Task: estimate the r2SCAN+U result for KCaCrF6 (P-31c).
Answer: energy offset ΔE to the next same-spin valence band 0.00 eV and separation of the valence-band edges of the two spin channels 2.32 eV

Q: What does r2SCAN meta-GGA give for SrGeOS2 (P212121)?
A: The me* is 0.47 m₀.

Task: estimate the r2SCAN+rVV10 result for V2CTe2 (P-3m1).
Answer: density of states at the Fermi level 0.41 per eV per atom

Q: What does r2SCAN+rVV10 shifted to the HSE06 gap give for C4SBr4 (Pc)?
A: The refractive index along the b axis at 589 nm is 1.76, the refractive index at 589 nm for light polarized along c is 2.04 and the refractive index along a* (λ = 589 nm) is 2.15.